| Formula | Space group | System | Theory | Remark | MLIP activation barrier E_a for dissociation of adsorbed N₂ at MLIP-optimized geometries [eV] | MLIP transition-state energy for N₂ dissociation on MLIP-relaxed structures [eV] | Dissociative adsorption energy of N₂ with fragments on neighboring sites, relaxed and evaluated with a machine-learned potential [eV] |
|---|---|---|---|---|---|---|---|
| VSiO3 | C2/c | (110) surface | PET-MAD, on structures that it relaxed and DFT didn't | on (110), next to V | 2.28 | -0.18 | -1.11 |
| Zr₅Sn₃S (112̄2) surface | P6₃/mcm, #193 | - | PET-MAD, on structures that it relaxed and DFT didn't | on (11−22), next to Zr | 0.93 | -1.31 | -3.35 |